[DFT (PBE)] Ti5Ga4 in P6_3/mcm, #193: magnetic moment per atom = 0.0 μB per atom
[r2SCAN+U] Cs2MnPdF6 in Fm-3m, #225: formation energy = -2.6 eV/atom